According to r²SCAN+D3(BJ)-ATM, Ca2BiSbO6 in R-3 has an energy of formation of -2.3 eV per atom. According to LAK, In4P3As in Pmm2 (remark: doubtful: it includes the strain energy of another functional's geometry) has an energy of formation of -0.5 eV per atom. At the PET-OMAD-S (machine-learned potential) level, TiMo2AlN4 in P3m1 shows an energy of formation of -0.9 eV per atom. At the vdW-DF-cx level, Th3Te3H3IBr2 in Cm (remark: doubtful: it includes the strain energy of another functional's geometry) shows an energy of formation of -1.3 eV per atom. According to PBEsol, ScCo2Al in Fm-3m has an energy of formation of -0.5 eV per atom. At the PET-OMAD-S (machine-learned potential) level, BaAl2SiSn in P3m1 shows an energy of formation of -0.3 eV per atom. According to PBEsol, La2PbTiO6 in R-3 has an energy of formation of -2.9 eV per atom. At the r²SCAN level, Rb2V2Br5Cl in Amm2 (remark: not the ground state) shows an energy of formation of -1.7 eV per atom. At the HSE06 level, Ag5Sn in C2 shows an energy of formation of 0.0 eV per atom. According to LDA, KIF6 in R-3 (remark: doubtful: it includes the strain energy of another functional's geometry) has an energy of formation of -2.2 eV per atom. At the r²SCAN level, ZnAl2Se3S in Cm shows an energy of formation of -1.0 eV per atom. At the OFR2 level, Sr3Hg2Mg2P4 in P-3m1 shows an energy of formation of -0.8 eV per atom. According to r²SCAN+rVV10, SiBiS3 in P-31m has an energy of formation of -0.6 eV per atom. At the PET-OMat-S (machine-learned potential) level, Al2NP in R3m shows an energy of formation of -0.7 eV per atom. According to LDA, Pt2B in Pnnm has an energy of formation of -0.2 eV per atom. According to optB86b-vdW, Sc3Ti3Ru2Al4 in I4/mmm (remark: doubtful: it includes the strain energy of another functional's geometry) has an energy of formation of -0.5 eV per atom.